Calculations on ordered WTe2.5Se0.5 (P1, no. 1) with r²SCAN (remark: doubtful: it includes the strain energy of another functional's geometry) yield an enthalpy of mixing ΔH_mix from the Cmcm end members WTe3 and WSe3 of 15.59 meV atom⁻¹.